gaseous SeCl(OEt), name: chloro(ethoxo)selenium; ωB97M-V//ωB97X-D3(BJ) (remark: not checked against measurements); vertical ionization energy 8.91 eV; adiabatic ionization energy 8.56 eV; vertical electron affinity 0.05 eV; adiabatic electron affinity 1.68 eV; anion vertical detachment energy 3.57 eV
gaseous GaH2(SiMe3), name: dihydrido(trimethylsilyl)gallium; PBE0-D3(BJ)//ωB97X-D3(BJ) (remark: not checked against measurements); vertical ionization energy 8.67 eV; adiabatic ionization energy 7.80 eV; vertical electron affinity 0.41 eV; adiabatic electron affinity 0.59 eV; anion vertical detachment energy 1.07 eV
gaseous SnOCl, name: chlorooxotin; ωB97M-V//ωB97X-D3(BJ) (remark: not checked against measurements); vertical ionization energy 10.25 eV; adiabatic ionization energy (the cation is rearranged) 8.66 eV; vertical electron affinity 2.72 eV; adiabatic electron affinity 3.17 eV; anion vertical detachment energy 3.53 eV
gaseous TaF2(OH), name: difluoro(hydroxo)tantalum; PBE0-D3(BJ)//ωB97X-D3(BJ) (remark: not checked against measurements); vertical ionization energy 7.51 eV; adiabatic ionization energy 7.39 eV; adiabatic electron affinity 0.53 eV; anion vertical detachment energy 1.03 eV
gaseous SiCpMe, name: (cyclopentadienyl)(methyl)silicon; CCSD(T)//ωB97X-D3(BJ) (remark: not checked against measurements); vertical ionization energy 8.02 eV; adiabatic ionization energy 7.21 eV; adiabatic electron affinity (the anion is rearranged) 0.36 eV; anion vertical detachment energy (the anion is rearranged) 0.92 eV
gaseous Si(OMe)2(OEt), name: ethoxodimethoxosilicon; ωB97M-V//ωB97X-D3(BJ) (remark: not checked against measurements); vertical ionization energy 7.45 eV; adiabatic ionization energy 5.86 eV; vertical electron affinity 0.58 eV; adiabatic electron affinity 1.55 eV; anion vertical detachment energy 2.39 eV
gaseous SiMeBr3, name: tribromo(methyl)silane; B2GP-PLYP-D3(BJ)//ωB97X-D3(BJ) (remark: not checked against measurements); vertical ionization energy 10.38 eV; adiabatic ionization energy 10.01 eV; adiabatic electron affinity 0.72 eV; anion vertical detachment energy 2.51 eV
gaseous ZrCl(OH)2, name: chlorodihydroxozirconium; B2GP-PLYP-D3(BJ)//ωB97X-D3(BJ) (remark: not checked against measurements); vertical ionization energy 7.07 eV; adiabatic ionization energy 6.88 eV; vertical electron affinity 0.51 eV; adiabatic electron affinity 0.63 eV; anion vertical detachment energy 1.11 eV